Formula  System  Functional  Remark  Mixing enthalpy ΔH_mix with respect to Ga3TeSe2 and Ga3TeS2 in the same 2D structure [meV per atom]
Ga6S3SeTe2  2D sheet  LDA  doubtful: it includes the strain energy of another functional's geometry  1.045
Ga3TeSeS  sheet  rSCAN  doubtful: it includes the strain energy of another functional's geometry  0.626